Calculated properties

DFT-r2SCAN predicts that monoclinic indium gallium telluride (InGaTe$_{3}$) [#9] has a net magnetic moment μ of 0.00 Bohr magnetons per atom. r2SCAN+rVV10 predicts that hexagonal promethium(III) iodide (PmI$_{3}$) [#194] (remark: 4f moments left out) has a net magnetic moment μ of 0.00 Bohr magnetons per atom. DFT-r2SCAN predicts that TiAl3-type Pd$_{3}$V has a net magnetic moment μ of 0.00 Bohr magnetons per atom. DFT-r2SCAN predicts that monoclinic calcium cadmium hafnium oxide (Ca$_{7}$CdHf$_{12}$O$_{32}$) [#8] has a net magnetic moment μ of 0.00 Bohr magnetons per atom. r2SCAN+D4 predicts that rhombohedral terbium thorium carbide (TbThC) [#160] (remark: 4f moments left out; the magnetic order is undecided) has a net magnetic moment μ of 0.27 Bohr magnetons per atom. r2SCAN+rVV10 predicts that tetragonal Mg$_{2}$OSe [#129] has a net magnetic moment μ of 0.00 Bohr magnetons per atom. DFT-r2SCAN gives La7ScTi8Sb8O48 [P312] a net magnetic moment μ of 0.00 Bohr magnetons per atom. DFT-r2SCAN predicts that cubic Laves phase SrPd2 [Fd-3m] has a net magnetic moment μ of 0.00 Bohr magnetons per atom. DFT-r2SCAN predicts that trigonal thulium oxysulfide (Tm$_{2}$O$_{2}$S) [#164] (remark: 4f moments left out) has a net magnetic moment μ of 0.00 Bohr magnetons per atom. DFT-r2SCAN gives rhombohedral silver orthoborate (Ag$_{3}$BO$_{3}$) [#155] a net magnetic moment μ of 0.00 Bohr magnetons per atom. DFT-r2SCAN predicts that Co2MnGe [Cmcm] has a net magnetic moment μ of 1.27 Bohr magnetons per atom. In the lab, Co2MnGe (Fm-3m) shows a saturation moment per atom of 1.27 μB (low temperature compared to Tc, SQUID magnetometry). r2SCANh gives rhombohedral Ga$_{15}$BAs$_{12}$P$_{4}$ [#160] a net magnetic moment μ of 0.00 Bohr magnetons per atom.